HISS predicts that MnAu3Cd (space group P21/m) has a magnetization M of 0.92 μB/atom.
MACE-MPA-0 (machine-learned potential) gives V4W (space group R-3m) an atomic volume of 14.0 Å³/atom.